Simulation summary

BaSrEuBiO6 (P-1, No. 2) by DFT-r2SCAN => theoretical density 7.17 g/cm3, ΔE vs. competing phases 12 meV per atom, cohesive energy of the solid 4.99 eV atom⁻¹
chalcopyrite ZnSiAs2, carriers: electrons by HSE06 without spin-orbit coupling, over all directions => effective mass of electrons 0.35 m_0